First-principles data

Within rev-vdW-DF2, the band of the antisymmetric deformation of CH3 bonded to Si (16 modes per cell) on α-cristobalite SiO2(101) with 4.9 Si-CH3 per nm² (computational cell 1.6 nm² in area) (remark: not checked against measurements) is found to have an infrared intensity per cell for polarization perpendicular to the surface of 3.4 km/mol. B substituting for one Mo atom at a depth of 1.1 Å in Si-terminated tetragonal MoSi2(112) (structural relaxation displaces boron from the site) was studied in r2SCAN+rVV10 on rescaled rev-vdW-DF2 geometries (remark: the same calculation in rev-vdW-DF2 missed its lab check on pure metals; metastable, as a structure with a displaced host atom lies lower), where its ΔE_sub (B from BH3(g) − 3/2 H2(g), Mo to Mo(s)) equals 3.33 eV. Within HSE06 on r2SCAN+rVV10 geometries, ZnO in the NaCl (B1) structure containing 16.7% cadmium on the metal sites (fully relaxed Zn40Cd8O48 supercell, one special quasi-random structure) (remark: the same calculation in r2SCAN+rVV10 missed its lab check) is found to have a relative energy (wurtzite phase = 0) of 248.3 meV per formula unit. Within r2SCAN ΔSCF on r2SCAN+rVV10 geometries, a C atom (in C7H14HfN3; bonded to 3 H and N; one of 2 alike) of the adsorbed product of the step N-Hf(C5H5)(NMe2)2* + N2H4 → N-Hf(C5H5)(NMe2)(NHNH2)* + HNMe2 (earlier: HfCp(NMe2)3 binds at N-H and loses NMe2 as HNMe2) on β-Si3N4 (0001) facet functionalized with NH2 at 6.0/nm² and NH at 6.0/nm² (surface concentration Γ = 0.67 nm⁻²) (remark: not checked against measurements; the product may have lower forms) is found to have a C 1s BE shift with respect to C attached to 3 H and one N in the free CpHf(NMe2)3 molecule of -1.13 eV, a ΔBE_initial(C 1s) vs. C bonded to 3 H and N in HfCp(NMe2)3(g) of -0.43 eV and a final-state component of the C 1s CLS vs C bonded to 3 H and N in HfCp(NMe2)3(g) of -0.70 eV.